enargite-type Cu3SbS4, copper-site magnesium (MgCu) (site 1 of 2), 1 out of 12 / PBEsol / near-Fermi-level density of states (DOS, window half-width ≈ 0.4 eV): 0.367 states/eV per atom
Ta6Nb6Pd3Pt (space group #146) / mBEEF / near-Fermi-level density of states (DOS, window half-width ≈ 0.4 eV): 1.011 states/eV per atom
VSi2 (space group I4/mmm), neutral Si vacancy, 27-atom cell / r2SCAN / near-Fermi-level density of states (DOS, window half-width ≈ 0.4 eV): 0.523 states/eV per atom
NbPt2 (space group #71), platinum-site gold (AuPt), 1 out of 18 / HSE06 / near-Fermi-level density of states (DOS, window half-width ≈ 0.4 eV): 0.434 states/eV per atom
Hf2PdAl3 (space group #194), neutral palladium on the aluminum site (PdAl), supercell of 36 atoms / r2SCAN / near-Fermi-level density of states (DOS, window half-width ≈ 0.4 eV): 0.744 states/eV per atom
ZrAg2In (space group P4mm) / r2SCAN+SOC / near-Fermi-level density of states (DOS, window half-width ≈ 0.4 eV): 0.560 states/eV per atom
fluorite-type PtSn2 (space group Fm-3m) / BEEF-vdW / near-Fermi-level density of states (DOS, window half-width ≈ 0.4 eV): 0.361 states/eV per atom
RhCoCu2Al6 (space group P3m1) / HSE06 / near-Fermi-level density of states (DOS, window half-width ≈ 0.4 eV): 0.233 states/eV per atom
MgTi2Ir2Co2Al (space group #115), aluminum-site zinc (ZnAl), 1 out of 4 / r2SCAN / near-Fermi-level density of states (DOS, window half-width ≈ 0.4 eV): 0.330 states/eV per atom / spin polarisation of the electronic states near the Fermi level: 51.38 % / net spin magnetisation per cell: 3.127 μB / maximum local spin moment: 1.065 μB
La4RuZn2 (space group #12), ruthenium-site nickel (NiRu), 1 out of 4 / r2SCAN / near-Fermi-level density of states (DOS, window half-width ≈ 0.4 eV): 0.869 states/eV per atom
LiMoOsAl (space group #216), neutral aluminum on the lithium site (AlLi), supercell of 32 atoms / r2SCAN / near-Fermi-level density of states (DOS, window half-width ≈ 0.4 eV): 0.290 states/eV per atom
Fe3PtNi8 (space group P2/m) / LDA / near-Fermi-level density of states (DOS, window half-width ≈ 0.4 eV): 0.935 states/eV per atom / spin polarisation of the electronic states near the Fermi level: -56.89 % / maximum local spin moment: 2.878 μB